Task: estimate the HSE06 ΔSCF on r2SCAN geometries result for Cl on O's site next to Sr on Zr's site in monoclinic ZrO2 (P21/c) (charge -1, on the O site with 3 Zr at 2.05 to 2.16 Å, atom: Sr with 6 O at 2.29 to 2.51 Å and 1 Cl at 2.75 Å, part of the defect) (remark: such values missed their lab check, which had only other elements).
Answer: Sr 3d BE shift referenced to the strontium-on-zirconium defect with charge -2 0.53 eV

Q: What does r2SCAN ΔSCF give for the complex formed by a Sr atom occupying a Hf lattice site and a Ba atom occupying a Hf lattice site (SrHf–BaHf) in baddeleyite-type hafnium oxide (charge -2, on the O site with 3 Hf at 2.04 to 2.14 Å, atom: Sr with 7 O at 2.27 to 2.88 Å, part of the defect) (remark: such values missed their lab check, which had only other elements)?
A: The Sr 3d BE shift referenced to the strontium-on-hafnium defect with charge -2 is 0.76 eV, the initial-state contribution to the Sr 3d core-level shift relative to substitutional Sr on the Hf site in charge state -2 is 0.80 eV and the core-hole screening contribution to the Sr 3d binding-energy shift with respect to substitutional Sr_Hf with charge -2 is -0.04 eV.

Task: estimate the r2SCAN ΔSCF result for the complex formed by a Sr atom occupying a Hf lattice site and a Sr atom occupying a Hf lattice site (SrHf–SrHf) in HfZrO₄ (HZO) (No. 7) (polar orthorhombic phase, Hf and Zr in alternate (001) planes, charge -2, atom: Sr with 8 O at 2.23 to 2.73 Å, part of the defect) (remark: such values missed their lab check, which had only other elements).
Answer: Sr 3d BE shift referenced to the strontium-on-hafnium defect with charge -2 0.08 eV, initial-state contribution to the Sr 3d core-level shift relative to substitutional Sr on the Hf site in charge state -2 0.09 eV and core-hole screening contribution to the Sr 3d binding-energy shift with respect to substitutional Sr_Hf with charge -2 -0.01 eV